Crystal  System  Theory  Wiberg bond order from barium to the ligand's phenolic O  Lowest Ba–O(H2O) WBI  Maximum barium–water bond order (Wiberg)
uncharged aqueous species [Ba(C6H4O2)(H2O)6]  distorted dodecahedral, singlet, ligand bound by 2 phenolic O; ligand, in any protonation state: catecholate  ωB97M-V/SMD//B3LYP-D4 with no outer waters  0.04  0.03  0.04